First-principles data

Task: estimate the PBEsol result for LiSn2Cl5 (P1) (biaxially strained by +3% in the (001) plane).
Answer: maximum first-shell bond length around chlorine 3.151 angstrom

Task: estimate the HSE06 result for U2RhIn8 (P4/mmm) (remark: not the ground state).
Answer: magnetization M 0.53 μB/atom